First-principles data

C26H26F2N2S3 (space group P-1)
functional: PBEsol+D3(BJ)
conduction-band effective mass: 3.20 m₀

GdCoPb5 (space group P4/mmm), +1% biaxial strain in the (001) plane
functional: HISS
atomic volume: 27.5 Å³/atom

Ti6W5Co (space group Immm)
functional: SevenNet-l3i5 (machine-learned potential)
bulk modulus B0: 191 GPa

SnVMoS6 (space group P3m1)
functional: PBEsol+DMFT
maximum long-time d-shell magnetic moment in the paramagnetic phase: 0.756 μ_B
largest instantaneous d-shell magnetic moment: 1.892 μ_B
quasiparticle mass enhancement: 1.612

La6Co2Mn (space group P-31m)
functional: PBEsol
remark: doubtful
density of states within about 0.2 eV of the Fermi energy: 0.959 states/eV per atom

HfTiMoS6 (space group R3)
functional: rVV10
atomic volume: 20.2 Å³/atom

ZrS2 (zirconium disulfide) (space group P63mc)
functional: QSGW
calculated energy gap: 2.23 eV
expt.: ZrS2 (phase not stated): band gap 1.7 eV (bulk)

C4H6S (space group C2/c)
functional: HSE06+D3(BJ)
atomic volume: 10.6 Å³/atom